Calculated properties

| crystal | symmetry | functional | remark | formation energy per atom [eV per atom] |
|---|---|---|---|---|
| trigonal In₄Al₂P₃Sb₃ | P3m1, no. 156 | DFT-LDA | doubtful: it includes the strain energy of another functional's geometry | -0.15 |